We ran an independent-particle absorption spectrum (r2SCAN+rVV10, shifted to HSE06's gap) on cubic cesium tin trichloride (space group Pm$\bar{3}$m) and found that its photovoltaic efficiency limit for an absorber thickness of 100 nm is 21.8 %, its 589 nm birefringence is 0.000, its refractive index n (λ = 589 nm) is 2.40 and its theoretical blueshift of the optical absorption onset from the electronic band gap is 0.03 eV.